DFT results

Task: estimate the HSE06 ΔSCF on r2SCAN geometries result for an O atom (neighbours Ga at 1.82 Å (which has 4 O), Zn at 1.94 Å (4 O), In at 2.04 Å (4 O)) in amorphous InGaZnO4 of low density (4.75 g/cm³) (defect-free, quenched sample 2) (remark: not checked against measurements; a learned potential made the glass).
Answer: O 1s core-level shift (CLS) from the mean O binding energy in the pristine film -0.13 eV